PET-OMat-S (machine-learned potential) gives Pt7Au (No. 225) a minimum optical phonon frequency ω_min at the Γ point (imaginary modes negative) of 74.05 1/cm.